Computed values

tetragonal ordered Sn0.25Si0.75 (P-4m2, no. 115) by GW (G0W0@PBE) -> theoretical min. direct gap 0.921 eV
TiSnSi2O8 (Pmmn) by rigid-ion Morse (force field) -> highest Γ-point phonon frequency of the simulation cell 998.9 cm-1, energy relative to the Immm ordering 16.12 meV per atom
tetragonal BaHfO2S (P4/mmm, no. 123), at 3 GPa by SevenNet-l3i5 (machine-learned potential) -> Voigt–Reuss–Hill shear modulus 72.01 GPa, Young's modulus (Voigt–Reuss–Hill average) 179.6 GPa, second-order elastic constant C11 297.6 GPa, second-order elastic constant C12 117.8 GPa, second-order elastic constant C13 37.96 GPa, second-order elastic constant C33 160.7 GPa
Sn2Pb2CGe3 (R3m) by DFT-PBEsol -> near-Fermi-level density of states (DOS, window half-width ≈ 0.2 eV) 0.190 states/eV per atom
hexagonal rubidium telluride (P63/mmc, no. 194), at 6 GPa by GW (G0W0@LDA) -> theoretical band gap 3.38 eV; vs experiment: Rb2Te (phase not stated) at ambient pressure: band gap 3.3 eV
hexagonal molybdenum monocarbide (P63/mmc, no. 194) by DFT-r2SCAN (remark: doubtful) -> mean Fermi speed 3.658 10⁵ m/s
ZrTi3O8 (C222), +1% uniaxial strain along [010] by rev-vdW-DF2 -> theoretical band gap 2.23 eV
trigonal In2AlSb3 (P3m1, no. 156), +2% uniaxial strain along [11-20] by DFT (LDA) (remark: doubtful: the gap is so narrow that the bands may be crossed or inverted) -> theoretical band gap 0.14 eV
Fe3Co2Ni (Cmmm) by DFT-PBEsol -> magnetic moment 2.01 μB/atom
cubic tin telluride by DFT-r2SCAN -> bulk modulus K 44 GPa; vs experiment: bulk modulus 42 GPa (NaCl type, mean cation polyhedral modulus, equals crystal's by symmetry)
CdZn7S6Te2 (P3m1) by DFT-PBEsol (remark: doubtful: the gap is so narrow that the bands may be crossed or inverted) -> theoretical min. direct gap 0.107 eV
trigonal Ba2SiVS6 (P-3m1, no. 164) by DFT-PBE -> magnetic moment 0.10 μB/atom
ordered Bi2Te1.5Se1.5, atomically thin sheet, +0.75% biaxial strain in its plane by DFT-PBE -> ionization potential 5.67 eV
C3Si (P-4m2), -2% biaxial strain in the (001) plane by RPBE -> lowest zone-center optical phonon frequency (negative if imaginary) 474.8 cm-1, mean electronic dielectric constant ε∞ 7.245
TiTaSi4 (Amm2) by DFT-PBE -> near-Fermi-level density of states (DOS, window half-width ≈ 0.2 eV) 0.436 states/eV per atom
GaAl3O6 (R3) by MACE-MPA-0 (machine-learned potential) -> Voigt–Reuss–Hill shear modulus 128.3 GPa, Young's modulus (Voigt–Reuss–Hill average) 323.7 GPa, second-order elastic constant C11 424.2 GPa, second-order elastic constant C12 159.2 GPa, second-order elastic constant C13 117.7 GPa, second-order elastic constant C33 398.7 GPa
cubic LiAg3 (Pm-3m, no. 221) by DFT (LDA) -> lowest zone-center optical phonon frequency (negative if imaginary) 120.7 cm-1
orthorhombic KBiHf2O6 (Pmm2, no. 25), +1.5% uniaxial strain along [010] by DFT-r2SCAN -> a-axis lattice constant 4.067 angstrom, b-axis length 8.400 angstrom, c-axis length 4.125 angstrom, ρ 8.261 g/cc, mean NN distance 2.145 angstrom, minimum first-shell distance around Hf 1.989 angstrom
monoclinic Mg2Hg2Se3Te (Pm, no. 6), on the lattice of Cd2Hg2Se3Te by HSEsol -> theoretical band gap 0.81 eV
monoclinic Ag3Cu3Sn2 (Pm, no. 6), +1.5% uniaxial strain along [010] by RPBE -> volume 18.1 Å^3/atom
TiIrO4 (Cmmm), +2% uniaxial strain along [001] by DFT-PBEsol -> near-Fermi-level density of states (DOS, window half-width ≈ 0.2 eV) 0.375 states/eV per atom, energy difference ΔE with respect to the unstrained lattice 5.268 meV per atom, axial stress under uniaxial loading (tensile positive) 8.052 GPa
triclinic In4Al2As5Sb (P1, no. 1) by PET-OMat-S+D3(BJ) (machine-learned potential) -> bulk modulus K 55 GPa
rhombohedral ordered GeS0.5Se0.5 (R-3m, no. 166) by PET-MAD-S 1.6 (machine-learned potential) -> volume 21.2 Å^3/atom
hexagonal Ba6GeN2Te (P-6m2, no. 187) by HSE06@PBE (remark: doubtful: the step to a band edge, which was taken from another method's bands, may not hold here) -> theoretical band gap 0.67 eV
tetragonal K2TaNbO6 (P4/mmm, no. 123) by SevenNet-0 (machine-learned potential) -> lowest zone-center optical phonon frequency (negative if imaginary) -169.2 cm-1
hexagonal SnSbF (P-6m2, no. 187), at 8 GPa by DFT (LDA) -> volume 18.1 Å^3/atom
monoclinic GaB5N4P2 (Cm, no. 8), at 1 GPa by DFT (LDA) -> theoretical min. direct gap 1.508 eV
tetragonal Hf2GeSiO8 (I-4, no. 82) by DFT-PBE -> theoretical min. direct gap 4.556 eV
rhombohedral ordered Si0.5Ge0.5 (R-3m, no. 166), +2% biaxial strain in the (10-10) plane by DFT-HSE06 -> theoretical band gap 0.75 eV; vs experiment: Si0.5Ge0.5 (alloy, amorphous): optical gap 1.43 eV (film, hydrogenated a-Si,Ge:H, about 50 at.% Ge, magnetron sputtered, Tauc plot)
Cd3SnTe4 (I4/mmm) by DFT-r2SCAN -> near-Fermi-level density of states (DOS, window half-width ≈ 0.4 eV) 0.197 states/eV per atom
HfZrSe4, sheet, +3% biaxial strain in its plane by DFT-PBE -> conduction band minimum below the vacuum level 5.02 eV
tetragonal Ba2TiSnO6 (P4/mmm, no. 123), -1% biaxial strain in the (001) plane by rigid-ion Morse (force field) -> volume 13.3 Å^3/atom